formula & case & method & remark & result \\
\hline
Si_Ti substitutional defect at the (101) twin boundary in C54-type TiSi₂ & one antisite atom per 0.80 nm², with a the shortest axis and c the longest & DFT-r2SCAN & not checked against measurements & segregation energy from a substitutional site in bulk TiSi2 (negative if bound) (most stable site) -0.54 eV \\
Cl substituting for Si at the metastable form of the coincidence interface of C54 TiSi2(001) with N-terminated wurtzite AlN(000-1) & substituting for Si 1.4 Å from the interface plane, one solute atom per 0.79 nm², matched at 4:9 surface cells, rotated by 0.1°, AlN strained by 2.5% and 1.9%, with a the shortest axis and c the longest & DFT-r2SCAN & not checked against measurements; an idealized interface, with no sites tried inside the AlN; the clean interface may be only metastable; the solute relaxes over 1 Å off that site & segregation energy from a substitutional site in bulk TiSi2 (negative if bound) -0.21 eV \\
P substituting for Si at the coincidence interface of C54 TiSi2(001) with Ru(0001) & substituting on the most open Si site, one solute atom per 0.79 nm², matched at 1:3 surface cells, rotated by 29.9°, Ru strained by 2% and 1.4%, with a the shortest axis and c the longest & DFT-r2SCAN & not checked against measurements; an idealized interface, with no sites tried inside the Ru & segregation energy from a substitutional site in bulk TiSi2 (negative if bound) -0.07 eV \\
arsenic substituted for silicon at the coherent interface between C54-phase TiSi₂(001) and oxygen-terminated alpha-quartz SiO₂(0001) & substituting on the most compressed Si site, one solute atom per 0.59 nm², matched at 1:1 surface cells, rotated by 0.1°, SiO2 strained by -2.9% and -3.4%, with a the shortest axis and c the longest & DFT-r2SCAN & not checked against measurements; an idealized interface, with no sites tried inside the SiO2; the solute relaxes over 1 Å off that site & segregation energy from a substitutional site in bulk TiSi2 (negative if bound) 0.66 eV \\
B substituting for Si at the coincidence interface of C54 TiSi2(001) with Ti-terminated TiN(111) & substituting on the most compressed Si site, one solute atom per 1.38 nm², matched at 7:19 surface cells, rotated by 4.2°, TiN strained by -3.1% and -3.6%, with a the shortest axis and c the longest & DFT-r2SCAN & not checked against measurements; an idealized interface, with no sites tried inside the TiN; the host has moments that may be an artifact; the interface was relaxed in a higher electronic state & segregation energy from a substitutional site in bulk TiSi2 (negative if bound) -0.43 eV \\
Si substituting for Ti at the coincidence interface of C54 TiSi2(001) with Si-terminated 3C-SiC(111) & substituting for Ti 3.4 Å from the interface plane, one antisite atom per 0.59 nm², matched at 3:7 surface cells, rotated by 10.7°, SiC strained by 1.6% and 1%, with a the shortest axis and c the longest & DFT-r2SCAN & not checked against measurements; an idealized interface, with no sites tried inside the SiC & segregation energy from a substitutional site in bulk TiSi2 (negative if bound) -1.32 eV \\
S substituting for Ti at the coincidence interface of C54 TiSi2(001) with Ta-terminated WC-type TaN(0001) & substituting for Ti 0.5 Å from the interface plane, one solute atom per 1.38 nm², matched at 7:19 surface cells, rotated by 4.2°, TaN strained by -1.2% and -1.8%, with a the shortest axis and c the longest & DFT-r2SCAN & not checked against measurements; an idealized interface, with no sites tried inside the TaN; the host has moments that may be an artifact; the solute relaxes over 1 Å off that site & segregation energy from a substitutional site in bulk TiSi2 (negative if bound) -2.04 eV \\